Calculated properties

Calculations on C diffusion from a deeper to a shallower site at Si/Ti-terminated TiSi(210) (axes b < c < a, 1.0 C atoms/nm², from its most stable site up to 2.15 Å deep to that on the surface) with rev-vdW-DF2 (remark: not checked against measurements; a host atom moved far off its site) yield an overall barrier (without zero-point energy) of 0.96 eV, a zero-point correction to the barrier of 0.01 eV and a rate prefactor (300 °C) of 4.2e+12 s⁻¹.